Computed values

1. sodium (Na) [P6_3/mmc, no. 194]: r2SCAN elastic constant (C11) 11.4 GPa, elastic constant (C12) 7.7 GPa, elastic constant (C13) 3.7 GPa, elastic constant (C33) 15.9 GPa, elastic constant (C44) 2.7 GPa
2. Cu5ScSn2 [P4/mmm, no. 123]: r2SCAN reflectance (450 nm) 55 %, reflectance (550 nm) 60 %, reflectance (633 nm) 61 %, reflectance (650 nm) 62 %